Calculated properties

Sc$_2$NiAs (space group #26), (102) surface, spin-paired calculation
functional: DFT-r2SCAN
surface energy: 1.20 J/m2

LuAcSe$_3$ (space group #62)
functional: r2SCAN+rVV10
formation energy: -2.27 eV/atom

BaAl$_4$ (space group #139)
functional: DFT-r2SCAN
formation energy: -0.28 eV/atom
observed: formation enthalpy = -28 kcal/mol (298 K)

BaBeO$_2$ (space group #64), start: r²SCAN
functional: GW (G0W0@r2SCAN)
calculated band gap: 6.39 eV

YZr$_2$CN$_2$ (space group #129)
functional: DFT-r2SCAN
volume: 13.2 Å³/atom

ThFe$_4$P$_2$ (space group #136)
functional: DFT-r2SCAN
formation energy: -0.59 eV/atom

TiHgGa$_2$ (space group #123), (111) surface
functional: DFT-r2SCAN
surface energy: 0.72 J/m2

Pt2TiO6 (space group P42/mnm)
functional: DFT-r2SCAN
net magnetic moment: 0.00 μB/atom

LiCaYMg$_3$N$_4$ (space group #1)
functional: DFT-r2SCAN
formation energy: -1.08 eV/atom

Hf6MnOs5 (space group Immm), (323) surface, no spin
functional: DFT-r2SCAN
work function: 3.70 eV

W$_9$C$_4$ (space group #155), (12-32) surface
functional: DFT-r2SCAN
surface energy: 3.18 J/m2

Ti5Ga2 (space group Imma), (001) surface
functional: DFT-PBEsol
surface energy: 2.07 J/m2